Computed values

Crystal & Space group & expt. & Method & Net moment [μB per atom] \\
\hline
L10 CoFe & P4/mmm & CoFe (phase not stated): saturation moment per atom = 2.4 μB (293 K) & DFT (PBEsol) & 0.00 \\
CoPtAl2 & P21 & - & r2SCAN meta-GGA & 0.27 \\